DFT results

Compound, System, Method, Effective coordination number around La, Mean interatomic distance from La to its bonded neighbors [Å], Effective coordination number around Zr, Mean interatomic distance from Zr to its bonded neighbors [Å], Effective coordination number around O, Mean interatomic distance from O to its bonded neighbors [Å]
"monoclinic ZrO₂, space group P21/c, doped with lanthanum (6.25% of cation sites) and containing 1.56% compensating oxygen vacancies", "+2% biaxial strain relative to the polar phase's (111) plane, lowest-energy orientation for this phase, one Zr₃₀La₂O₆₃ SQS cell", r²SCAN+rVV10, 6.1, 2.376, 6.6, 2.140, 3.3, 2.143